Calculated properties

Compound & Space group & Case & Method & E$_{surf}$ [J/m2] \\
\hline
U2W & I4/mmm & (100) surface, 6.8 Å film & PBEsol & 2.4 \\